First-principles data

Crystal, Symmetry, Theory, Result
NiB12, R-3m, r2SCAN, cell volume per atom 7.1 Å³/atom
Ba7Bi8O24, R32, r²SCAN+rVV10, heat of formation -1.95 eV atom⁻¹